Simulation summary

According to r²SCAN+rVV10, the reaction Ti(NMe2)4 → Ti(NMe2)3* + NMe2* (dissociative adsorption) on Co(0001) clean surface (0.84 nm² cell) (remark: not checked against measurements) has a ΔE_ads before reaction (negative if bound) of -2.29 eV, a reaction energy from separated reactants to product of -2.11 eV and a reaction energy at the most stable site found, from separated reactants to product of -2.31 eV. At the r2SCAN meta-GGA level, a Ga atom (with a share of the trapped electrons; neighbours O at 1.88, 1.90 and 1.91 Å; nearest metal In at 2.68 Å; 1.76 Å from the defect) at an O vacancy (charge 0; the missing O was bonded to 1 In, 2 Ga and 1 Zn; nearest metals Ga at 1.8 Å, In at 1.8 Å, Zn at 2.5 Å, Ga at 2.5 Å and Ga at 3.5 Å) in amorphous oxide with a metal composition of In:Ga:Zn = 3:2:1 (remark: a learned potential made the glass) shows a ns(defect) − ns(no defect) within the same atom's sphere of 0.07. At the r²SCAN on r²SCAN+rVV10 geometries level, a free-standing (110) film of 4 cation layers cut from polar orthorhombic (Pca21) ZrO2 (polar axis c, bare) (remark: not checked against measurements; it may have no barrier to the lower form; only metastable) shows a surface formation energy (mean of both faces) of 1.58 J/m^2, a total energy relative to the bulk m-phase (P21/c) of 965.8 meV per cation and an unsigned vacuum potential jump ΔV_vac between opposite faces of 0.00 eV. At the RPBE//rev-vdW-DF2 level, the dissociation of adsorbed CH₃OH to adsorbed CH₃ and OH on the Mo(110) surface with CH₂CHCH₂ preadsorbed at a coverage of 2.7 nm⁻² (1.12 nm² cell) (remark: any barrier to entering the layer is left out; only an estimate, as no saddle converged) shows an energy of the activated complex relative to the reactant in the gas phase of 0.93 eV. At the r²SCAN ΔSCF on r²SCAN+rVV10 geometries level, a Xe atom (bonded to Pt of the surface) of reacted XeF2 (split into Xe (on Pt) and 2 × F (on Pt)) on clean Pt(111) surface (coverage 0.94 per nm²) (remark: not checked against measurements; other products may be lower) shows a XPS chemical shift of Xe 3d5/2 vs. Xe bonded to 2 F in XeF₂(g) (adsorbate-free surface work function added) of -5.13 eV, an initial-state Xe 3d5/2 binding energy shift (vs. Xe bound to 2 F in gaseous XeF₂, work function of the adsorbate-free surface added) of -2.53 eV and a final-state (FS) term of the Xe 3d5/2 CLS (ref. Xe bound to 2 F in XeF₂ gas, adsorbate-free surface WF added) of -2.60 eV. At the RPBE level, Bi_2 cluster adsorbed on Ag(111) (lowest form found, unreacted with the surface) (remark: the same calculation in r2SCAN+rVV10 missed its lab check) shows a −E_form per atom of the adsorbed cluster, relative to isolated adatoms (positive = stable) of 0.22 eV, a dissociation energy for loss of one atom as an isolated adatom of 0.43 eV and a binding energy per atom relative to free atoms (positive = bound) of 2.08 eV. At the HSE06 hybrid DFT level, Pt on Mg's site in rutile MgF2 (P42/mnm) (remark: this charge state isn't settled) shows a nearest-neighbour Pt–F distance, charge state +2 of 1.92 angstrom, a displacement of Pt from the lattice site in charge state +2 of 0.00 angstrom, a nearest-neighbour Pt–F distance, charge state +1 of 1.97 angstrom, a displacement of Pt from the lattice site in charge state +1 of 0.00 angstrom, a nearest-neighbour Pt–F distance, charge state 0 of 2.14 angstrom and a displacement of Pt from the lattice site in charge state 0 of 0.00 angstrom. According to binary-encounter-Bethe (BEB) theory on G0W0 levels//ωB97X-D3(BJ), gaseous SnCl3(O2CH) (name: trichloro(formato)tin) (remark: not checked against measurements) has an electron energy at the ionization cross section maximum of 76 eV. According to HSE06 hybrid DFT, V_Si with 2 H atoms added, near the interface of HfO₂ on Si(001) (3.1 Å into the Si from interface 1, the upper (001) face of Si against HfO2) (remark: one site in one model) has a net spin moment of the cell at charge -2 of 0.00 Bohr magnetons. According to r²SCAN on HSE06 geometries, Tc on Al's site in alpha-Al2O3 (R-3c) (charge +3, spin 1/2, about C1 symmetry, nucleus: O with 1 Tc at 1.85 Å and 3 Al at 1.93 to 2.13 Å, 1.85 Å from the atom with the most spin) has a N↑ − N↓ in the atom's Voronoi cell of 0.101 electrons. According to r2SCAN meta-GGA, an O atom (bonded to 2 In and 2 Zn; 2.78 Å from the defect) at an O vacancy with two H 4.3 Å away (charge 0; as two H on metals; the missing O was bonded to 4 In; the metals nearest to the vacant site are In at 2.2 Å, In at 2.7 Å, In at 2.7 Å, In at 2.9 Å and Zn at 3.0 Å) in a-InZnO (In:Zn = 1:2) (remark: such values missed their lab check; a learned potential made the glass; includes a lasting rearrangement of the glass) has a ¹⁷O quadrupole coupling C_Q (eQV_zz/h) of 1.70 MHz and an EFG asymmetry parameter η of 0.36. According to ωB97M-V/SMD//B3LYP-D4 with no outer waters, the aqueous equilibrium [Sn(OH)6]²⁻ + C6H6O2 ⇌ [Sn(C6H4O2)(OH)4]²⁻ + 2 H2O (ligand, in any protonation state: catecholate) (remark: not checked against measurements, and ωB97M-V/SMD's mean absolute error on binding constants is 9.3 log units) has a log Keq at 25 °C of 11.0 and a standard Gibbs energy of reaction (ΔrG°) at 25 °C of -62.6 kJ/mol. At the r²SCAN on HSE06 geometries level, Al on Si's site next to a vacancy of O in ZrSiO4 (I41/amd) (charge +2, spin 1/2, about C1 symmetry, nucleus: O with 2 Zr at 2.18 to 2.24 Å and 1 O at 2.45 Å, with the most spin) (remark: in a test radical the isotropic part was over 25% off the all-electron value) shows an isotropic hyperfine parameter a for ¹⁷O of -96.2 MHz and a uniaxial hyperfine constant b of the oxygen-17 nucleus (A∥ = a + 2b) of -130 MHz. At the DFT (PBEsol) level, randomly placed Co atoms on Ni sites in NiSi (Pnma) (3.1 per 100 lattice sites, or 6% of the Ni sites) shows a density ρ of 6.12 g/cm³ and a ΔV/V0 vs. the defect-free crystal with equal site count (uncertainty ≥ 0.5 percentage points) of -0.5 %. According to PBEsol ΔSCF on r²SCAN+rVV10 geometries, a Cl atom (bonded to W, and to Ti of the surface; one of 4 alike) of intact adsorbed WCl5 on bare (001) surface of C54-TiSi₂ (coverage 0.64 per nm²) (remark: not checked against measurements; the thin slab distorts; the surface is metastable, as it has a lower form; at best metastable, as a reacted form is lower) has a BE(Cl 2p3/2) + Φ(adsorbate-free surface) − BE(Cl 2p3/2, Cl bonded to H in HCl gas) of -4.77 eV. According to ωB97X-D3(BJ), the transition state of the gas-phase ligand exchange Mo(CH2CHCH2)Cp(CO)2 + BCl3 → MoCpCl(CO)2 + BCl2CH2CHCH2 (singlet path, step 1 of 2) has a molybdenum–carbon distance for the bond that the reaction cleaves of 2.24 angstrom, a Mayer bond order of the Mo–C bond broken in the reaction of 1.31, a boron–chlorine distance for the bond that the reaction cleaves of 1.91 angstrom, a Mayer bond order of the B–Cl bond broken in the reaction of 0.92, a Mo–Cl distance (bond formed in the reaction) of 3.21 angstrom and a Mayer bond order (MBO) of the Mo–Cl bond created during the reaction of 0.25. According to rev-vdW-DF2, an ordered monolayer of the phosphonic acid C18H39O3P (R-PO(OH)2 → RPO3H* + ½ H2, R = octadecyl) on bare Ir(111) surface (5.24 molecules per nm², 1 per cell) (remark: this kind of calculation missed its lab check; such tilts were far too large) has a chain tilt angle from the surface normal of 4 degrees. According to one-shot HSE06 on r²SCAN+rVV10 orbitals and geometries, a free-standing (001) film of 6 cation layers cut from monoclinic (P21/c) Hf0.5Zr0.5O2 (Hf and Zr in alternate planes, 2×1 cell, bare, doped with 1 Y for Hf and 1 interstitial H per 53 Å² cell, dopants in the outermost cation layer at the face with the lower vacuum level before doping) (remark: not checked against measurements) has an E_sol (bixbyite Y₂O₃ and H₂O consumed, monoclinic HfO₂ released) of -1.560 eV per Y. According to harmonic transition-state theory on rev-vdW-DF2, the surface reaction Si₃H₈* → SiH₃SiH₂SiH₂* + H* on silicon-terminated CoSi₂(111) precovered with 1.3 iPr-amd/nm² (1.49 nm² cell, iPr-amd: N,N'-diisopropylacetamidinate) (remark: this method missed its lab check on clean surfaces' barriers) has a log10(kf/s⁻¹) at 200 °C of 6.3, a log10(kf/s⁻¹) at 300 °C of 7.3, a log10(kf/s⁻¹) at 400 °C of 7.9, a log10 of the backward rate constant in site⁻¹ s⁻¹ at 300 °C and unit coverages of 0.7 and a log10 of the reactive sticking coefficient at 300 °C, neglecting site blocking by the layer of -6.1. According to rev-vdW-DF2, an ordered monolayer of the thiol C11H24S (R-SH → RS* + H*, R = undecyl, H* on a surface anion) on bare ZnO(101̄0) in the wurtzite structure (2.98 molecules per nm², 1 per cell) has a count of tail torsion angles in the gauche state of 0 per cell, an average number of bonds to the surface of 2 per molecule and a mean bond length between adsorbate S and surface Zn of 2.42 angstrom. At the DD-PBE0 level, self-trapped holes (a peroxide at charge +2) in amorphous Ga-Zn oxide (Ga:Zn = 1:2) (Fermi level at the conduction band minimum, against the perfect film) (remark: a learned potential made the glass; not checked against measurements, and a related check on crystals missed) shows a std. dev. across sites of the q = +2 formation energy at the top of the valence band of 0.56 eV. According to rev-vdW-DF2, subsurface interstitial F under the Al-terminated NiAl(100) surface (1.5 F atoms/nm², most stable site up to 2.15 Å deep) (remark: this method missed its lab check on pure metals; the clean slab may be magnetic) has a F absorption energy relative to gas-phase HF − ½ H₂ (negative = exothermic) of 1.66 eV. At the r²SCAN+rVV10 level, a vacuum-separated HfO₂ (010) slab containing 6 cation planes and constructed from the non-centrosymmetric orthorhombic structure (space group Pca2_1) (polar axis c, 2×1 cell, bare, doped with 2 Al for Hf and 1 O vacancy per 53 Å² cell, dopants in the outermost cation layer at the face with the higher vacuum level before doping) (remark: not checked against measurements) shows an ECN_av(Al) of 4.0, a mean Al bond distance of 1.777 angstrom, a mean QTAIM charge of Al of 2.48 e, a closest Al···Al contact distance of 3.25 angstrom, a distance from the O vacancy to the nearest Al atom of 2.17 angstrom and an average change in the vectors between bonded atoms far from any dopant of 0.01 angstrom. According to r²SCAN+rVV10, polar orthorhombic (Pca21) HfO2 with La on 6.25% of the cation sites and compensating vacancies on 1.56% of the O sites ((001) film at +2% biaxial strain, one quasi-random Hf30La2O63 cell) has an average anion off-centering along the polar direction, relative to the fluorite sites of 0.251 angstrom.